Computed values

formula & symmetry & case & theory & result \\
\hline
LuRhIn & Pnma & (210) slab & PET-MAD & adsorption energy of whole CH4 by a learned potential, which relaxed the structures -0.27 eV; energy of CH4's fragments side by side by a learned potential, which relaxed the structures 0.09 eV \\
MgPtAu & Pnma & (013) slab & PET-MAD & adsorption energy of whole CH4 by a learned potential, which relaxed the structures -0.26 eV; energy of CH4's fragments side by side by a learned potential, which relaxed the structures -0.08 eV \\
Co2PtCu & R-3m & (0001) slab & PET-MAD & adsorption energy of whole CH4 by a learned potential, which relaxed the structures -0.12 eV \\
LaIrSn & P-62m & (10-10) surface & PET-MAD & adsorption energy of whole CH4 by a learned potential, which relaxed the structures -0.23 eV; energy of CH4's fragments side by side by a learned potential, which relaxed the structures -0.11 eV \\
Ho3NiBi3 & I-4m2 & (001) surface & PET-MAD & adsorption energy of whole CH4 by a learned potential, which relaxed the structures -0.30 eV \\
YPt3Ge & P4mm & (001) slab & PET-MAD & adsorption energy of whole CH4 by a learned potential, which relaxed the structures -0.38 eV; energy of CH4's fragments side by side by a learned potential, which relaxed the structures 0.19 eV \\
ScPtIn & P-62m & (11-21) slab & PET-MAD & adsorption energy of whole CH4 by a learned potential, which relaxed the structures -0.40 eV; energy of CH4's fragments side by side by a learned potential, which relaxed the structures 0.00 eV \\
LaIrIn & P-62m & (11-21) slab & PET-MAD & adsorption energy of whole CH4 by a learned potential, which relaxed the structures -0.34 eV; energy of CH4's fragments side by side by a learned potential, which relaxed the structures -0.13 eV \\